Computed values

PET-OMat-S (machine-learned potential) predicts that Sc2Mg in Cmcm (remark: without LO-TO splitting) has a highest zone-center phonon of 248 cm⁻¹.

PET-OMat-S (machine-learned potential) predicts that monoclinic Sn5Ge4Pb3 in Cm, monoclinic (remark: without LO-TO splitting) has a highest zone-center phonon of 209 cm⁻¹.

HSEsol predicts that La3Ga2 in I4/mmm (on the lattice of La3Cd2) (remark: without LO-TO splitting) has a highest zone-center phonon of 112 cm⁻¹.

rVV10 gives rhombohedral Zr3S2Se4 in R3, rhombohedral (+2% [0001] uniaxial strain, lateral dimensions fixed) (remark: without LO-TO splitting) a highest zone-center phonon of 288 cm⁻¹.